Compound & Space group & System & Theory & Result & observed \\
\hline
Li2AlGe & Fm-3m & - & r²SCAN & calculated energy gap 0.00 eV & - \\
iron scandium chromium nitride (FeSc$_2$CrN$_4$) & C2 & - & HSE06+D3 & calculated energy gap 1.52 eV & - \\
rubidium manganese chloride (Rb$_2$MnCl$_5$) & P4/nmm & double counting: following, kelvin: 600 & PBEsol+DMFT at 600 K, paramagnetic & calculated energy gap of the paramagnetic state from dynamical mean-field theory 1.3 eV; max. long-lived local moment m$_z$ (DMFT, PM phase) 4.0 μB; largest single-axis instantaneous local moment from dynamical mean-field theory 4.11 μB & - \\
ceria (ceric oxide) & - & - & r2SCAN, Reuss's bound at 300 K & B$_R$ (300 K, r2SCAN) 182.9 GPa & bulk modulus 220 GPa (fluorite) \\
rubidium fluoroberyllate & Fd$\bar{3}$m & - & GGA-PBE & density 3.49 g/cm^3; decomposition energy (negative if stable) 179 meV per atom; atomisation energy per atom 4.29 eV/atom & - \\
caesium hexachloroniobate(V) & R$\bar{3}$m & - & r2SCAN+rVV10 & heat of formation -1.84 eV/atom & - \\
scandium technetium silicide (ScTc$_2$Si) & Cmcm & - & r²SCAN & magnetic moment 0.00 μB/atom & - \\
LiCoMoCl6 & P321 & - & r2SCAN+U+rVV10 & atomic volume 21.0 Å^3/atom & - \\